Calculated properties

Formula & Symmetry & Theory & Result \\
\hline
HgLiRbSe$_{2}$ & #119 & r2SCAN+rVV10 & E_above_hull 0.0 meV per atom; E$_{coh}$ 2.74 eV/atom; density 5.68 g/cm³; ΔE$_{f}$ with SOC -1.034 eV/atom \\
C$_{11}$H$_{8}$O$_{4}$ & #2 & r2SCAN+rVV10 & energy separation between the two highest valence bands 0.12 eV \\